Formula, Symmetry, Method, Computed band gap [eV], experiment
NiAlSi, #129, r²SCAN, 0.00, -
AlGeO3, #14, G0W0 with spin-orbit coupling, 7.35, -
CsSb(SO4)2, P-3, rev-vdW-DF2, 4.13, -
AlGe2Si2As, #44, r²SCAN+rVV10, 0.85, -
anatase HfO2, -, HSE06, 6.13, "HfO2 (monoclinic, P21/c): band gap = 5.7 eV"
Ti3SnO7, #11, DD-r²SCANH with spin-orbit coupling, 2.79, -
CsZnAuTe2, #67, DD-RSH-CAM with spin-orbit coupling, 2.59, -
BiSbS3, #62, G0W0 with spin-orbit coupling, 1.43, -
KH, #194, HSE06, 4.48, -
BaBOF3, #14, HSE06, 9.19, -
CuBeGaSe3, #8, HSE06, 1.78, -
GaAl3P4, P3m1, r²SCAN+rVV10, 1.99, -
Li2In3Ge3, P-3m1, PBEsol, 0.00, -
Cu2Mg2CdTe4, P-3m1, HSE06, 0.54, -
Mg5Hf2N6, #21, HSE06, 3.54, -
perovskite LaYO3, -, HSE06, 6.34, -